Simulation summary

r²SCAN on HSE06 geometries run on InGaZnO₄ in P2/m, Li substituting for Zn complexed with N substituting for O, Ga and Zn ordered in rows, charge +1, spin 1/2, on the O site with 2 Ga and 2 Zn at a mean 2.03 Å, about C1 symmetry, nucleus: N with 1 O at 1.35 Å and 2 Ga at 1.90 to 2.10 Å, part of the defect and with the most spin (remark: this charge is never the stable one; in a test radical the isotropic part was over 25% off the all-electron value) finished: isotropic ¹⁴N hyperfine coupling a = 35.5 MHz, axial ¹⁴N hyperfine coupling b (A∥ = a + 2b) = 27.3 MHz
PBEsol on HSE06 geometries run on sinoite (Si₂N₂O), B substituting for Si complexed with a N-site vacancy, charge -1, spin 1/2, about C1 symmetry, nucleus: N with 3 Si at 1.71 to 1.83 Å, 3.2 Å from the atom with the most spin (remark: this charge is never the stable one) finished: isotropic ¹⁴N hyperfine coupling a = 26.5 MHz, axial ¹⁴N hyperfine coupling b (A∥ = a + 2b) = 1.52 MHz, quadrupole coupling eQVzz/h of ¹⁴N = -2.19 MHz, net spin on the atom (in its Voronoi cell) = 0.043 electrons